First-principles data

amorphous InZnO_x (In/Zn = 1/3), In atom (bonded to 6 O at 2.15 to 2.26 Å), quenched structure 3, no defects by r2SCAN with semicore states (remark: such values missed their lab check, which had only other elements; a learned potential made the glass) => C_Q (e²qQ/h) of ¹¹⁵In 132 MHz
amorphous InGaZnO4 of low density (5.24 g/cm³), O atom (of a hydroxyl; neighbours Zn at 2.05 Å (which has 5 O), In at 2.15 Å (6 O); H at 0.971 Å; 0.97 Å from the defect) at interstitial H (charge -1; as a hydroxyl; nearest metals Zn at 2.7 Å, In at 2.7 Å, Ga at 3.0 Å, Ga at 3.1 Å and In at 3.2 Å) by LAK on r2SCAN geometries (remark: such values missed their lab check; a learned potential made the glass; metals trap two of the electrons, and in HSE06 such forms are almost never as stable as charge +1; includes a lasting rearrangement of the glass) => C_Q(¹⁷O) -6.47 MHz, η<sub>Q</sub> 0.30
NiSi2 [Fm-3m], Mo on Ni's site by DFT (r2SCAN) (remark: not checked against measurements) => trace of the relaxation volume tensor 7.9 Å3, dE_f/dε for biaxial strain in the (001) plane, tension positive -49 meV/%, dE_f/dε (uniaxial stress ∥ [100], tensile ε > 0) -14 meV/%
gaseous Co(CO)3(NO)⁻, doublet, anion of: tricarbonyl(nitrosyl)cobalt by ωB97X-D3(BJ) => Hirshfeld spin pop. per CO ligand (max) 0.10, Hirshfeld spin population on the nitrosyl ligand 1.23
amorphous SiO<sub>2</sub> with 4.1 OH/nm², reaction O-H* + Hf(NEtMe)4 → O-Hf(NEtMe)3* + HNEtMe (Hf(NEtMe)4 = tetrakis(ethylmethylamido)hafnium) at a full inhibitor layer of butylphosphonic acid (bound by BuPO3H2 + OH* → PC4H10O3* + H2O; 3.4 per nm²), less one molecule per cell,, at a gas pressure of 10 Pa, in a 1.45 nm² simulation cell by transition-state theory on optB88-vdW//r2SCAN+rVV10 (remark: not checked against measurements; an unconfirmed saddle; one patch of a glass that a learned potential made; the separated products may be too high; the slab has a lower form; with estimated vibrations) => log10 of the net rate per site in s⁻¹ at 150 °C, for this reaction in the absence of competing ones 2.7, log10 of the net rate per site in s⁻¹ at 250 °C, for this reaction in the absence of competing ones 3.2, log10 of the net rate per site in s⁻¹ at 350 °C, for this reaction in the absence of competing ones 1.5
gas-phase dissociative ionization e⁻ + MoO2(Me-amd)2 → MoO2(Me-amd)⁺ + Me-amd + 2 e⁻, Me-amd: N,N'-dimethylacetamidinato by r2SCAN-D4//ωB97X-D3(BJ) (remark: not checked against measurements) => 0 K thermochemical threshold energy 9.95 eV
clean Ru(0001), reaction [C4H9S]* + AlCl3 → Cl* + [C4H9S]AlCl2* at a full inhibitor layer of butanethiol (bound by BuSH → C4H9S* + ½ H2; 5.7 per nm²), less one molecule per cell,, simulation cell cross-section 1.57 nm² by optB88-vdW//r2SCAN+rVV10 (remark: not checked against measurements; the separated products may be too high) => ΔE, separated reactants → separated products 0.88 eV
gaseous Co(SiCl3), name: (trichlorosilyl)cobalt by CCSD(T)//ωB97X-D3(BJ) (remark: not checked against measurements; a ground state's spin is unsure) => adiabatic IP (cation undergoes rearrangement) 7.95 eV, EA (adiabatic) 1.59 eV, vertical detachment energy of the anion 1.85 eV
borosilicate glass with 4 B per 15 Si and one extra Zn atom, E<sub>F</sub> at midgap by r2SCAN+rVV10 on r2SCAN geometries (remark: not checked against measurements; the glass is a bond-switching model; no lower charge was tried) => most stable charge state 0.00 e
gas-phase reaction SnCl4 + HF → SnFCl3 + HCl by CCSD(T)//PBE0-D3(BJ) (remark: not checked against measurements) => heat of reaction at 298 K (ΔH, negative if exothermic) 32.9 kJ mol⁻¹
reaction Cu(CH<sub>3</sub>CH(CH<sub>2</sub>)NC(CH<sub>3</sub>)NCH(CH<sub>3</sub>)CH<sub>3</sub>)* → Cu* + CH<sub>3</sub>CH(CH<sub>2</sub>)NC(CH<sub>3</sub>)NCH(CH<sub>3</sub>)CH<sub>3</sub>* on Al-terminated θ-CuAl<sub>2</sub>(001) by harmonic transition-state theory on r2SCAN+rVV10//rev-vdW-DF2 (remark: the same calculation in rev-vdW-DF2 missed its lab check on barriers; the surface itself rearranges; the saddle has no imaginary mode on a rigid slab) => log10 k<sub>b</sub> (s⁻¹ per site, unit coverages) at 300 °C 5.4
the aqueous cleavage of the Si-C bond of Si(OH)2-CH2 in the ring Si(OH)2CH2(SiH2CH2)2 (a cluster model of SiC or SiCO) by F⁻, 3 further explicit waters, etchant at 1 mol/L, associative path by r2SCAN-D4/SMD//B3LYP-D4 (remark: this method missed its lab check; the change with temperature is unreliable) => log10 of the reaction rate per bond in 1/s from the Eyring equation at 80 °C with 1 M etchant -9.1